First-principles data

| crystal | space group | case | theory | remark | result |
|---|---|---|---|---|---|
| AlGa2N2P | Imm2 | (100) slab, 10.2 Å film | DFT-LDA | - | E_vac − E_VBM 5.6 eV |
| Ta2Pd9Au | P4/mmm | neutral Pd-on-Ta antisite, 24-atom cell, from the pure elements | vdW-DF-C09 | doubtful: it includes the strain energy of another functional's geometry | formation enthalpy 2.2 eV |
| IrRuTaMg | F-43m | (110) slab, 15.4 Å film | DFT-LDA | doubtful: it includes the strain energy of another functional's geometry | surface energy σ 3.0 J/m^2 |
| MgCdHg2Se4 | I-42m | - | DFT (PBEsol) | - | formation energy -0.5 eV/atom |
| GaPt9Mg2 | P4/mmm | Va_Pt^{×} (site 3 of 4), 24-atom cell | DFT (PBEsol) | - | density of electronic states g(E) within roughly 0.4 eV on either side of the Fermi level 0.735 states/eV per atom |
| Ag3BrI2 | Imm2 | (010) surface, 20.2 Å film | DFT-LDA | doubtful: it includes the strain energy of another functional's geometry | surface energy σ 0.1 J/m^2 |
| Na2AgCl3 | I4/mmm | - | DFT (PBEsol) | - | static dielectric constant ε0 8 |
| La2AgCu | Pmc21 | - | DFT (PBEsol) | - | volume per atom 25 Å³ per atom |